Calculated properties

crystal  case  theory  remark  peak total electron-impact ionization cross section [Å²]
gaseous Sn(dmamp)2  name: bis(1-dimethylamino-2-methyl-2-propoxo)tin  binary-encounter-Bethe (BEB) theory on G0W0 levels//ωB97X-D3(BJ)  this method missed its lab check  49.0
gaseous c-C4F6  name: hexafluorocyclobutene  binary-encounter-Bethe (BEB) theory on G0W0 levels//ωB97X-D3(BJ)  this method missed its lab check  12.8